reaction Mo(CH3NCH2)* → Mo* + CH3NCH2* on Mo/N-terminated β-Mo2N(001); rev-vdW-DF2 (remark: the barrier may be too low, as DFT didn't follow the whole path); Mo–N distance in the transition state, breaking bond: 2.91 Å; imaginary frequency of the transition state (magnitude, rigid slab): 53 cm-1; Q_ads^TS (Bader, net): -0.69 e; zero-point energy correction to the forward activation energy: -0.05 eV